[SevenNet-0 (machine-learned potential)] HfCo6Ge6 (#191): formation energy per atom = -0.35 eV/atom
[DFT-PBEsol] Ag2GeO3 (Cmc21): formation energy per atom = -0.86 eV/atom
[PET-OMAD-S (machine-learned potential)] LiSbS2 (#166): formation energy per atom = -0.70 eV/atom
[DFT-PBE] Nb4GeC3 (P-43m): formation energy per atom = 0.12 eV/atom